* wurtzite AlN with Ca on 8.33% of the cation sites and Si on 8.33% of the cation sites, stress-free, one quasi-random Al40Ca4Si4N48 cell, single domain: DFT-PBEsol (remark: the same calculation in r2SCAN+rVV10 missed its lab check) piezoelectric coefficient d33 7.3 pm/V, piezoelectric coefficient d31 -3.0 pm/V, piezoelectric coefficient d15 -4.1 pm/V, clamped-film piezoelectric coefficient d33,f along c 5.18 pm/V
* wurtzite ZnO with Na on 8.33% of the cation sites and Al on 8.33% of the cation sites, stress-free, one quasi-random Zn40Na4Al4O48 cell, single domain: hybrid DFT (HSE06) (remark: the same calculation in r2SCAN+rVV10 missed its lab check) piezoelectric coefficient d33 11.0 pm/V, piezoelectric coefficient d31 -5.0 pm/V, piezoelectric coefficient d15 -9.5 pm/V, clamped-film piezoelectric coefficient d33,f along c 6.00 pm/V
* wurtzite AlN with Mg on 4.17% of the cation sites and Ti on 4.17% of the cation sites, stress-free, one quasi-random Al44Mg2Ti2N48 cell, single domain: DFT-PBEsol (remark: the same calculation in r2SCAN+rVV10 missed its lab check) piezoelectric coefficient d33 7.3 pm/V, piezoelectric coefficient d31 -2.9 pm/V, piezoelectric coefficient d15 -3.0 pm/V, clamped-film piezoelectric coefficient d33,f along c 5.25 pm/V
* Mg and Si co-doped wurtzite AlN (25% and 25% of cation sites, respectively), 0 GPa, Al₂₄Mg₁₂Si₁₂N₄₈ quasirandom supercell, single configuration, one polar domain: DFT (LDA) (remark: the same calculation in r2SCAN+rVV10 missed its lab check) piezoelectric coefficient d33 6.9 pm/V, piezoelectric coefficient d31 -2.8 pm/V, piezoelectric coefficient d15 -3.2 pm/V, clamped-film piezoelectric coefficient d33,f along c 4.94 pm/V
* Mg and Hf co-doped wurtzite GaN (12.5% and 12.5% of cation sites, respectively), 0 GPa, Ga₃₆Mg₆Hf₆N₄₈ quasirandom supercell, single configuration, one polar domain: DFT-PBEsol (remark: the same calculation in r2SCAN+rVV10 missed its lab check) piezoelectric coefficient d33 8.6 pm/V, piezoelectric coefficient d31 -3.5 pm/V, piezoelectric coefficient d15 -3.4 pm/V, clamped-film piezoelectric coefficient d33,f along c 5.71 pm/V
* w-ZnO:Be with Be at 50% of cation sites, 0 GPa, Zn₂₄Be₂₄O₄₈ quasirandom supercell, single configuration, one polar domain: DFT (LDA) (remark: the same calculation in r2SCAN+rVV10 missed its lab check; functionals disagree widely) piezoelectric coefficient d33 4.8 pm/V, clamped-film piezoelectric coefficient d33,f along c 2.73 pm/V
* cation–anion codoped Pca2₁ ZrO₂ (Ga on 12.5% of cation sites, F on 6.25% of anion sites), fully relaxed (zero stress), one Zr₂₈Ga₄O₆₀F₄ SQS realization, single ferroelectric domain, Voigt axes 1 ∥ long lattice vector and 3 ∥ P counted from fluorite: hybrid DFT (HSE06) (remark: not checked against measurements; uncertain, as one strain is very soft; functionals disagree widely) piezoelectric coefficient d33 2.3 pm/V
* gallium- and scandium-doped Pca2_1 Hf₀.₅Zr₀.₅O₂ with the two dopants on 6.25% and 6.25% of the cation sites respectively and 3.12% of the O sites vacant for charge compensation, fully relaxed (zero stress), one Hf₁₄Zr₁₄Ga₂Sc₂O₆₂ SQS realization, single ferroelectric domain, Voigt axes 1 ∥ long lattice vector and 3 ∥ P counted from fluorite: DFT (LDA) (remark: not checked against measurements; a more distorted form of the stress-free polar phase is lower) piezoelectric coefficient d33 -4.2 pm/V, piezoelectric coefficient d31 -5.8 pm/V, piezoelectric coefficient d32 -3.3 pm/V, piezoelectric coefficient d15 -3.9 pm/V, piezoelectric coefficient d24 6.5 pm/V, clamped-film piezoelectric coefficient d33,f along c -6.73 pm/V
* aluminum-doped Hf₀.₇₅Zr₀.₂₅O₂ in the polar Pca2_1 phase, Al on 12.5% of cation sites with compensating V_O on 3.12% of O sites, fully relaxed (zero stress), one Hf₂₁Zr₇Al₄O₆₂ SQS realization, single ferroelectric domain, Voigt axes 1 ∥ long lattice vector and 3 ∥ P counted from fluorite: DFT-PBEsol (remark: not checked against measurements; uncertain, as one strain is very soft) piezoelectric coefficient d33 -5.4 pm/V, piezoelectric coefficient d31 -6.5 pm/V, piezoelectric coefficient d32 -0.9 pm/V, piezoelectric coefficient d15 -4.3 pm/V, piezoelectric coefficient d24 7.2 pm/V
* Pca2₁ HfO₂ with Lu on 3.12% and Nb on 3.12% of the cation sites, fully relaxed (zero stress), one Hf₃₀LuNbO₆₄ SQS realization, single ferroelectric domain, Voigt axes 1 ∥ long lattice vector and 3 ∥ P counted from fluorite: DFT (LDA) (remark: not checked against measurements) piezoelectric coefficient d33 -2.5 pm/V, piezoelectric coefficient d31 -1.6 pm/V, piezoelectric coefficient d32 -1.8 pm/V, piezoelectric coefficient d15 -1.7 pm/V, piezoelectric coefficient d24 7.7 pm/V, clamped-film piezoelectric coefficient d33,f along c -3.67 pm/V
* w-AlN:Nd with Nd at 33.3% of cation sites, 0 GPa, Al₃₂Nd₁₆N₄₈ quasirandom supercell, single configuration, one polar domain: DFT-PBEsol (remark: the same calculation in r2SCAN+rVV10 missed its lab check) piezoelectric coefficient d33 14.6 pm/V, piezoelectric coefficient d31 -7.5 pm/V, piezoelectric coefficient d15 -12.3 pm/V, clamped-film piezoelectric coefficient d33,f along c 7.35 pm/V
* Pca2₁ ZrO₂ with Ca on 3.12% and Nb on 6.25% of the cation sites, fully relaxed (zero stress), one Zr₂₉Nb₂CaO₆₄ SQS realization, single ferroelectric domain, Voigt axes 1 ∥ long lattice vector and 3 ∥ P counted from fluorite: DFT (r2SCAN) (remark: not checked against measurements) piezoelectric coefficient d33 -1.8 pm/V, piezoelectric coefficient d31 -5.0 pm/V, piezoelectric coefficient d32 -3.1 pm/V, piezoelectric coefficient d15 -3.9 pm/V, piezoelectric coefficient d24 9.7 pm/V, clamped-film piezoelectric coefficient d33,f along c -4.06 pm/V